| crystal | space group | system | theory | remark | result |
|---|---|---|---|---|---|
| orthorhombic WMoSe4 | Cmm2, orthorhombic | W-on-Mo antisite, growth conditions giving the lowest defect formation energy | r2SCAN+rVV10 with HSE06 band edges | - | formation energy with Fermi level in mid gap 0.04 eV |
| AgIn0.633Al0.367O2 | R-3m | random alloy | DFT (r2SCAN) | - | formation energy -1.55 eV/atom |
| tetragonal SrMoO4 | - | Sr self-interstitial | r2SCAN with HSE06 band edges | further charges may be stable | transition level above valence band (+2/+1) 3.62 eV; transition level below conduction band (+2/+1) 1.63 eV; transition level above valence band (+1/0) 4.33 eV; transition level below conduction band (+1/0) 0.92 eV |
| rhombohedral Pb2ZrTiO6 | R3m, rhombohedral | interstitial Fe atom | hybrid DFT (HSE06) | further charges may be stable | transition level above valence band (+4/+3) 1.06 eV; transition level below conduction band (+4/+3) 2.84 eV; transition level above valence band (+3/+2) 1.90 eV; transition level below conduction band (+3/+2) 1.99 eV; transition level above valence band (+2/+1) 2.70 eV; transition level below conduction band (+2/+1) 1.19 eV |